Crystal  System  Theory  Remark  ¹⁷O C_Q [MHz]
InGaZnO₄ (amorphous, quench rate = 270 K/ps)  O atom (bonded to 3 In and 1 Zn; 3.85 Å from the defect) at an O vacancy holding one H (charge +1; as H on metal; the missing O was bonded to 1 In and 3 Zn; nearest metals Zn at 1.9 Å, Zn at 2.3 Å, In at 2.6 Å, Zn at 2.9 Å and Ga at 3.2 Å)  HSE06 on r2SCAN geometries  such values missed their lab check; a learned potential made the glass; includes a lasting rearrangement of the glass  1.62